Simulation summary

As2 Ga1 In5 Sb4 [P1], $\mathrm{Ga_{Sb}}^{0}$ defect (site 4 of 4), 36-site supercell, all Δμ = 0 relative to the elemental phases
functional: r2SCAN+SOC
remark: doubtful: it includes the strain energy of another functional's geometry
formation enthalpy: 1.38 eV

Pt3TeSSe4 [P3m1], neutral Te-on-Se antisite (site 4 of 4), 36-atom cell, from the pure elements
functional: DFT-r2SCAN
remark: doubtful: it includes the strain energy of another functional's geometry
formation enthalpy: 0.12 eV

Al1 As4 In3 [R$\bar{3}$m], $\mathrm{V_{As}}^{0}$ defect (next to 3 Al and 3 In), 32-site supercell, all Δμ = 0 relative to the elemental phases
functional: optB88-vdW
remark: doubtful: it includes the strain energy of another functional's geometry
formation enthalpy: 0.48 eV

Ba1 Mg6 Zn4 [P$\bar{6}$m2], $\mathrm{V_{Zn}}^{0}$ defect (8-fold site), 33-site supercell, all Δμ = 0 relative to the elemental phases
functional: DFT-r2SCAN
formation enthalpy: 1.16 eV

HfNbTi3C5 [I4mm], neutral C vacancy (next to 6 Ti), 50-atom cell, from the pure elements
functional: DFT-PBEsol
formation enthalpy: 0.70 eV

MoCoNi2Si5 [I-4m2], neutral Ni-on-Co antisite, 45-atom cell, from the pure elements
functional: DFT-HSE06
remark: doubtful: it includes the strain energy of another functional's geometry
formation enthalpy: -0.17 eV

Hf1 Pd1 Si1 [Pnma], $\mathrm{Pd_{Si}}^{0}$ defect, 24-site supercell, all Δμ = 0 relative to the elemental phases
functional: AM05
remark: doubtful: it includes the strain energy of another functional's geometry
formation enthalpy: 2.11 eV

Mg1 S1 Se2 Zn2 [I$\bar{4}$m2], $\mathrm{S_{Mg}}^{0}$ defect, 54-site supercell, all Δμ = 0 relative to the elemental phases
functional: DFT-PBEsol
formation enthalpy: 4.05 eV